DFT results

MoCu in Pnma
functional: GGA-PBEsol
atomic volume: 13.4 A^3/atom